DFT results

At the HSE06 hybrid DFT level, the Ag(Hf) defect in monoclinic hafnium dioxide (charge -2, spin 1/2, about C1 symmetry, nucleus: Hf with 7 O at 1.97 to 2.25 Å, 3.82 Å from the atom with the most spin) shows a net spin on the atom (in its Voronoi cell) of 0.006 electrons and a net d spin on the atom (in its PAW sphere) of 0.007 electrons. At the HSE06 hybrid DFT level, a nearest-neighbor Cl(C)–F(i) pair in 4H-carborundum (space group P6_3mc) (4H polytype, charge +1, spin 1/2, on the hexagonal site of C, about C1 symmetry, nucleus: Si with 3 C at 1.83 to 1.84 Å, 1 Cl at 2.55 Å and 1 Si at 2.63 Å, with the most spin) shows a net spin on the atom (in its Voronoi cell) of 0.310 electrons, a net s spin on the atom (in its PAW sphere) of 0.014 electrons, a net p spin on the atom (in its PAW sphere) of 0.135 electrons and a net d spin on the atom (in its PAW sphere) of 0.010 electrons.